Relaxed structures from a DFT study of the recoil ejection of AlF from the surface of a rearranged form of amorphous Al2O3 with F, then modified (O replaced by 2 F: 0.9 per nm²); 1 Al-F and 1 F-Al bonds to the surface and whose Al lies 3.95 Å below the highest atom

They can include metastable forms, forms that only their symmetry keeps from distorting, and reference structures, such as a clean host or a free molecule. Many lattices were held, and may come from another functional. Learned potentials proposed many of the starting structures, and made any amorphous part.

A slab (36 Al, 10 F, 6 H and 52 O atoms), relaxed in r2SCAN with the first 52 atoms held:
104
Lattice="10.3634 0 0 -0.0736 10.699 0 0 0 25.6" pbc="T T F"
H 0.559 4.656 2
H 9.607 0.713 2.199
H 5.632 10.403 2.731
O 0.467 5.129 2.829
O 9.748 10.666 2.761
H 9.216 6.821 3.071
O 5.081 10.394 3.52
H 5.85 3.325 3.611
H 1.074 0.032 3.696
O 8.667 6.339 3.703
O 9.895 2.857 3.856
O 7.309 9.059 3.923
O 7.394 1.112 4.008
O 5.21 2.731 4.013
O 2.407 3.369 4.13
Al 9.449 4.684 4.081
Al 1.776 5.05 4.104
O 2.843 6.349 4.106
Al 8.641 10.293 4.097
O 1.708 0.529 4.281
Al 1.059 2.227 4.485
Al 5.694 1.061 4.626
O 7.882 4.029 4.639
O 9.609 8.793 4.656
Al 5.698 9.097 4.78
Al 8.473 2.212 4.85
Al 8.071 7.672 4.858
O 3.776 9.044 5.201
Al 3.864 3.176 5.336
O 0.419 4.942 5.326
O 9.387 0.712 5.424
Al 3.141 7.388 5.432
O 4.031 1.361 5.509
O 6.329 7.542 5.528
Al 2.936 10.63 5.5
O 5.972 10.427 5.972
Al 6.879 4.149 6.114
O 0.801 2.328 6.245
O 5.134 4.168 6.174
Al 10.305 8.272 6.16
O 1.593 7.613 6.329
O 9.011 7.104 6.36
O 7.605 2.534 6.503
O 2.728 4.054 6.619
Al 0.226 0.58 6.739
O 4.096 6.629 6.674
Al 0.954 4.024 6.782
O 1.936 10.629 6.955
O 7.274 5.504 7.122
Al 5.875 6.843 7.183
O 9.971 9.604 7.252
Al 4.009 4.947 7.604
Al 8.886 5.947 7.685
Al 5.964 10.166 7.722
O 10.104 4.639 7.902
Al 8.171 1.769 8.004
Al 1.928 7.203 8.028
O 9.884 1.314 8.247
O 6.338 8.399 8.238
F 4.366 3.245 8.432
O 7.229 0.446 8.47
O 2.469 5.629 8.564
O 4.449 10.537 8.646
O 5.205 5.772 8.668
O 0.25 7.442 8.681
Al 2.586 10.357 8.686
O 2.701 8.506 8.884
Al 10.024 9.164 8.913
F 8.294 3.156 9.074
O 2.421 1.411 9.372
O 8.648 5.86 9.503
O 0.863 10.229 9.567
Al 0.635 1.281 9.654
Al 9.757 4.352 9.731
Al 3.635 2.567 9.844
F 0.634 3.088 9.797
Al 7.018 8.442 9.953
O 8.803 8.517 9.995
Al 2.326 5.358 10.323
Al 5.096 5.844 10.417
Al 9.953 7.015 10.416
Al 4.806 10.656 10.433
O 0.606 5.513 10.542
O 3.344 4.037 10.683
Al 2.795 8.292 10.662
O 4.9 1.73 10.753
O 6.504 6.936 10.759
O 6.369 9.878 10.817
O 3.495 6.66 10.887
F 9.927 1.423 11.114
Al 7.67 5.504 11.051
O 3.459 9.795 11.053
O 6.141 4.511 11.153
F 1.087 7.965 11.153
O 8.824 4.073 11.298
Al 5.83 2.852 11.824
F 8.89 6.626 11.852
O 7.312 1.818 11.983
Al 8.914 2.532 12.111
Al 7.068 0.045 12.284
F 8.451 10.126 12.761
F 5.687 0.01 13.208
F 5.155 3.117 13.306
F 9.604 2.566 13.6
